DFT results

With r2SCAN+rVV10, we obtain for a surface Zr atom (bonded to 6 O, and to O of the adsorbate; 1.3 Å below the adsorbate-free surface's top heavy atom) beside reacted H2O2 (split into HO2 (on Zr) and H (on O)) on OH-terminated m-ZrO2(-111) (4.5 bridging OH nm⁻²) (coverage 0.75 × 10¹⁴ cm⁻²) (remark: other products may be lower) a shortest Zr–O bond length of 2.03 Å, a longest Zr–O bond of 2.35 Å and a Zr–O bond length to the adsorbate of 2.45 Å.